Simulation summary

Q: What does SG4 give for the (11-20) surface of InGaAs2 (R-3m) (9.6 Å film) (remark: doubtful: it includes the strain energy of another functional's geometry)?
A: The surface energy per unit area is 0.54 J/m².

Task: estimate the PBEsol result for the (110) surface of AlZnY2 (P4/mmm) (10.0 Å thick layer).
Answer: average DOS within approximately ±0.2 eV of the Fermi level 0.943 states/eV per atom

Q: What does PBEsol give for a neutral missing Cu atom (v(Cu)) (8-fold site) in Cu3Ta (P4/mmm) (32-atom cell, Cu-rich growth conditions)?
A: The ΔEf is 1.08 eV.

Task: estimate the r²SCAN+rVV10 result for a neutral Al vacancy (next to 5 Al, 4 Co and 4 Pt) in Co2PtNi2Al5 (P4mm) (40-atom cell, from the pure elements) (remark: doubtful: it includes the strain energy of another functional's geometry).
Answer: ΔEf 2.23 eV

Q: What does r2SCAN give for the (001) surface of Hf2TiNi2 (Immm) (4.2 Å film)?
A: The work function φ is 3.40 eV.

Q: What does HSE06 give for a neutral Y-on-Po antisite in YPo (Fm-3m) (32-atom cell)?
A: The average DOS within approximately ±0.4 eV of the Fermi level is 0.604 states/eV per atom.

Q: What does PBEsol+DMFT give for a neutral Mg-on-Pd antisite defect (Mg(Pd)) (site 3 of 4) in InPd9Mg2 (P4/mmm) (24-atom supercell)?
A: The largest long-lived d-shell local moment in the paramagnetic state is 0.031 μB and the maximum short-time (τ = 0) d-shell moment is 0.627 μB.

Task: estimate the PBEsol result for Cd at the In position (Cd(In)) (site 1 of 2) in In4AgZr5 (P4/mmm) (sublattice concentration 1/16).
Answer: average DOS within approximately ±0.4 eV of the Fermi level 0.693 states/eV per atom

Q: What does PET-MAD-S 1.6 (machine-learned potential) give for HgCdAgBSe4 (I-4)?
A: The arithmetic mean of the Voigt and Reuss shear moduli is 20.97 GPa, the Young's modulus (Voigt–Reuss–Hill average) is 56.26 GPa, the elastic constant C11 is 79.11 GPa, the elastic constant C12 is 48.92 GPa, the elastic constant C13 is 49.59 GPa and the elastic constant C33 is 78.55 GPa.

Q: What does HSE06 give for the (001) surface of ZnAg2F5 (Cmcm) (10.6 Å thick layer)?
A: The work function φ is 7.52 eV.

Task: estimate the PBEsol result for Nb2TaHf9O3 (P-3m1).
Answer: formation energy from the elements -1.07 eV atom⁻¹

Q: What does EAM (force field) give for Al6NiCo5 (P2/m)?
A: The atomic volume is 13.1 Å^3/atom.

Task: estimate the r2SCAN result for PbInTe (C2/m).
Answer: average DOS within approximately ±0.4 eV of the Fermi level 0.191 states/eV per atom

Task: estimate the r2SCAN result for the (100) surface of RhSbO4 (I41md) (9.8 Å film).
Answer: average DOS within approximately ±0.2 eV of the Fermi level 0.275 states/eV per atom

Q: What does vdW-DF3-opt1 give for VNiGa (I4mm)?
A: The average DOS within approximately ±0.2 eV of the Fermi level is 0.695 states/eV per atom and the ⟨vF⟩ is 2.824 10⁵ m/s.

Task: estimate the HISS+SOC result for the (100) surface of SnCs2Cl3Br (I4mm) (5.5 Å thick layer).
Answer: calculated Eg 3.99 eV